Computed values

Crystal	Space group	Method	Energy of mixing ΔE$_{mix}$ (reference states: HfSi$_{3}$O$_{8}$ and HfSn$_{3}$O$_{8}$, both in space group C2) [meV/atom]
HfSnSi$_{2}$O$_{8}$	P1, triclinic	PBE	7.915